When Pr2CoAl4Si2 (I4/mmm) (compare: mixture) is calculated with LDA against the same mixture relaxed again, the LDA energy relative to the mixture of competing phases is 22 meV per atom.
When hexagonal Ga9Mn3Ge (P63/mmc) is calculated with r²SCAN, the magnetic moment per atom is 0.00 Bohr magnetons per atom.